YbPd2 in Fd-3m was studied in SCAN (remark: 4f levels left out), where its theoretical band gap equals 0.00 eV.
Within HSE, Bi1 S5 Sb3 Te1 in No. 6 is found to have a theoretical band gap of 0.82 eV.
orthorhombic perovskite YScO$_{3}$(001) surface (5.4 Å film) was studied in HSE, where its theoretical band gap equals 4.69 eV. Experimentally, YScO3 (amorphous) has a band gap of 6.0 eV (film).
Within MVS, Be2 Cd3 Hg5 S2 Te8 in No. 6 is found to have a theoretical band gap of 1.01 eV.
HfZr3Au2 in P4mm was studied in r2SCAN+rVV10+SOC, where its theoretical band gap equals 0.00 eV.
Ag4 O4 Si1(001) surface in No. 86 (9.3 Å film) was studied in HSE12s, where its theoretical band gap equals 1.54 eV.
As1 Nd1 O4(001) surface in No. 88 (5.7 Å film) was studied in SCAN+rVV10, where its theoretical band gap equals 2.69 eV.
Ir1 Ta1(001) surface in No. 141 (10.4 Å film) was studied in HSE, where its theoretical band gap equals 0.00 eV.